Calculated properties

We ran r2SCAN+rVV10 on TaPd$_2$Te$_3$ in P2$_1$/m and found that its first-neighbor distance r(Pd–Te) is 2.64 angstrom and its first-neighbor distance r(Ta–Te) is 2.75 angstrom.
When Ta$_8$CN$_7$ in Fm$\bar{3}$m is calculated with DFT-r2SCAN, the first-neighbor distance r(Ta–C) is 2.14 angstrom and the first-neighbor distance r(Ta–N) is 2.20 angstrom.